We ran r²SCAN on r²SCAN+rVV10 geometries on reacted AlHMe2 (split into CH3Al (on Ir), H (on Ir) and CH3 (on Ir)) on adsorbate-free Ir(111) (areal coverage of 0.98 per square nanometer) (remark: other products may be lower) and found that its electron work function (EWF) with adsorbate is 5.01 eV.
We ran r²SCAN+rVV10 on a top Zn atom (originally bonded to 4 F and 1 O) carrying 1 C2H5 (the surface has 1 F fewer) on fluorinated wurtzite ZnO(10-10), with 11.9 F per nm² (1.34 nm² cell) (remark: the surface is metastable, as it has a lower form) and found that its q_Bader(Zn) is 1.14 e, its net Bader charge of all ligands is -0.31 e, its outward movement of the Zn atom is 0.27 Å, its smallest bond length linking the zinc atom to the surface is 1.96 Å and its residual coordination number of the Zn atom to the surface is 2.
When the gas-phase reaction cod → cyclo[CCH2CH2CHCHCH2CH2CH] + H (cod: 1,5-cyclooctadiene) is calculated with a collision-limit estimate on CCSD(T)//PBE0-D3(BJ) with Lindemann falloff (remark: not checked against measurements), the log₁₀ k_ub (s⁻¹), upper bound at T = 300 °C and p(N2) = 100 Pa is -22.4.
When the gas-phase dissociative electron attachment e⁻ + SnCpMe3 → SnCpMe2⁻ (rearranged) + CH3 is calculated with ωB97M-V//ωB97X-D3(BJ) (remark: not checked against measurements), the thermodynamic threshold (T = 0 K) is 0.82 eV.